At the r²SCAN on HSE06 geometries level, the O_i–Mg_Si complex in 4H-carborundum (4H polytype, charge +1, spin 1/2, on the quasi-cubic site of Si, about C1 symmetry, nucleus: Mg with 1 O at 1.99 Å and 4 C at 2.02 to 2.46 Å, part of the defect, 2.1 Å from the atom with the most spin) shows a ²⁵Mg NQCC of -17.2 MHz and an atomic spin population (Voronoi partitioning) of 0.057 electrons. According to DFT-PBEsol, the O interstitial at the Si-terminated NiSi2(111)–N-terminated TiN(111) coincidence interphase boundary (one solute atom per 0.88 nm², with TiN strained -2.8% and -2.8% to fit a 7:12 surface-cell match at 10.9° rotation) (remark: the same calculation in r2SCAN missed its lab check; an idealized interface, with no sites tried inside the TiN; the fracture surfaces are metastable; the conductor would break within itself first) has a Rice-Wang embrittlement energy per solute atom, signed negative for embrittlers and positive for cohesion enhancers, solute ending up on the TiN fracture surface of 2.68 eV. At the r²SCAN+rVV10 level, the band of the Si-O stretch of O bonded to Ga and Si (mixed with the Ga-O stretch of O bonded to Ga and Si; one mode per cell) at the reacting site after the step O-H* + SiH3(NiPr2) → O-SiH3* + HNiPr2 on a-InGaZnO4 (6.9 OH/nm²) (1.2 nm² surface cell) (remark: such values missed their lab check in r2SCAN+rVV10; one small patch, and a learned potential made the glass; the product may have lower forms) shows an ω_harm of 1019 cm^-1 and an ω_harm (D in place of H) of 1008 cm^-1. At the LAK on r²SCAN geometries level, c-BN:Mg (F-43m) with Mg_B on 6.25% of B sites, 5.3×10²¹ cm⁻³ (neutral dopants in a periodic supercell, undoped r2SCAN lattice parameters, without SOC) (remark: not checked against measurements) shows an E_VBM − EF of the pure host at equal hole concentration with a homogeneous compensating background charge of 0.511 eV. According to DD-PBE0 on HSE06 geometries, Ir on Al's site in wurtzite AlN (P63mc) (charge 0, spin 1, about C3v symmetry, nucleus: Al with 4 N at 1.85 to 1.89 Å, 3.16 Å from the atom with the most spin, mean of 6 alike) has a ²⁷Al CQ of -2.86 MHz and an atomic spin population (Voronoi partitioning) of 0.019 electrons. At the ωB97M-V//ωB97X-D3(BJ) level, the gas-phase dissociative electron attachment e⁻ + Nb(iPr)Cl4 → Nb(iPr)Cl3 + Cl⁻ (remark: not checked against measurements) shows a thermochemical threshold at 0 K of -0.56 eV. According to a mean-field microkinetic model on r²SCAN+rVV10//rev-vdW-DF2 (worse than guessing on published processes), thermally activated (plasma-free) ALD of Al3Ta on Al3Ta(110) with Al termination, exposures in the order Ta(CH3O)5, Al(CH3)3, H2 (doses: 10 Pa for 2 s then 100 Pa for 10 s then 100 Pa for 10 s, with 5 s purges) (remark: this model missed its lab check; the model has no sink for the precursor's carbon, so any that stays limits growth; saturation is unsure, as dense layers rebuild the surface; the cycles deposit an excess of the co-reactant's metal, with solid Al2O3 favoured; the co-reactant alone keeps depositing its own metal) has a net Ta atom uptake per ALD cycle at 400 °C of 0.00 atoms/nm². At the r²SCAN+rVV10 level, a gain peak (mostly the O-H stretch of weakly hydrogen-bonded OH bonded to Hf and Si) in the infrared difference spectrum (after less before, reacting groups only, field normal to the surface, 20 cm-1 line width) of the step Ta-O-H* + HfCl4 → Ta-O-HfCl3* + HCl (earlier: TaCl5 binds at O-H and loses Cl as HCl, then H2O replaces the grafted group's Cl with OH, releasing HCl (four times)) on α-cristobalite SiO2(101) with 4.9 single silanols per nm² (1.6 nm² cell) (remark: such values missed their lab check in r2SCAN+rVV10; the product may have lower forms) shows an ω_harm of 3568 cm^-1. According to r²SCAN ΔSCF, the Zn_Ga–S_As complex in CuAu-I ordered GaInAs2 (P-4m2) (In and Ga in alternate (001) planes (the real alloy is mostly random), charge 0, atom: Zn with 3 As at 2.45 to 2.46 Å and 1 S at 2.58 Å, part of the defect) (remark: such values missed their lab check, which had only other elements; one k-point can split like atoms by about 0.3 eV) has a Zn 2p core-level binding energy shift relative to substitutional Zn on the Ga site in charge state -1 of 0.50 eV, a Zn 2p initial-state CLS vs. Zn_Ga (q = -1) of 0.34 eV and a final-state screening term in ΔEB(Zn 2p) relative to Zn_Ga(q = -1) of 0.16 eV. At the ωB97M-V//ωB97X-D3(BJ) level, the gas-phase dissociation Ga(NH2)(NHtBu)2⁻ → Ga(NHtBu)2 + NH2⁻ (remark: not checked against measurements; the ion is at best metastable) shows a 0 K dissociation energy of 3.01 eV. At the r²SCAN+rVV10 level, the reaction Ge-Se + H2S → Ge-SH + H-Se of one molecule with one Ge-Se bond in amorphous GeSe2 (at one 2.4 Å bond picked for a low transition state, with the attacked Ge bonded to 4 Se, and the leaving Se to 2 Ge at an angle of 81° to the bond, before the molecule comes) (remark: a learned potential made the glass) shows a net Bader charge of the germanium atom under attack of 1.00 e and a Bader charge on the leaving Se atom of -0.53 e. According to RPBE//rev-vdW-DF2, the reaction Al(acac)Cl2* → Al(acac)Cl* + Cl* on Al/Cu-terminated θ-CuAl2(101) (acac: acetylacetonate) (remark: no saddle, as the path falls straight to the products) has a barrier along the proposed path, relative to the gas-phase reactant of 0.71 eV. According to DFT (r2SCAN), an O atom (bonded to 1 In and 3 Zn; 2.91 Å from the defect) at an O vacancy with one H 3.4 Å away (charge -1; as H on metal; the missing O was bonded to 3 In and 1 Zn; the metals nearest to the vacant site are In at 1.7 Å, Zn at 2.0 Å, Zn at 2.2 Å, Zn at 2.7 Å and Zn at 3.0 Å) in a-InZnO (In:Zn = 1:3) (remark: not checked against measurements; a learned potential made the glass; it may ionize in a larger cell; metals trap two of the electrons, and in HSE06 such forms are almost never as stable as charge +1; without the cell's charged background, about 0.2 eV higher per unit of positive charge; with the core hole its sign may differ) has an initial-state contribution to the O 1s binding energy shift from the average over O atoms in the defect-free film of -0.51 eV and an initial-state contribution to the O 1s binding energy shift, referenced to the same atom with no defect present of -0.15 eV. At the DD-PBE0 on HSE06 geometries level, Ge on Zr's site next to Nb on Zr's site in monoclinic ZrO2 (P21/c) (charge 0, spin 1/2, about C1 symmetry, nucleus: Nb with 7 O at 1.94 to 2.30 Å, part of the defect, 3.88 Å from the atom with the most spin) (remark: not checked against measurements; this charge is never the stable one) shows a ⁹³Nb quadrupolar coupling constant (CQ) of -75.2 MHz. At the r²SCAN+rVV10 level, SiF4 adsorbed on amorphous HfO2 with 6.7 F per nm² (coverage 0.84 × 10¹⁴ cm⁻², molecular state) (remark: one small patch, and a learned potential made the glass; the surface is metastable, as it has a lower form; a bond of the surface opens) shows a net Bader charge of the adsorbate of 0.00 e and an adsorption-induced change in vacuum level, ΔE_vac of 0.61 eV. At the r²SCAN+rVV10 level, O2 adsorbate on β-phase Si3N4(0001) with 6.0 Si-H and 6.0 NH nm⁻² (coverage 0.67 × 10¹⁴ cm⁻², molecular state) (remark: not checked against measurements; at best metastable, as a reacted form is lower in r2SCAN+rVV10; a bond of the surface opens) shows an Ead (negative values indicate attraction to the surface) of -1.84 eV.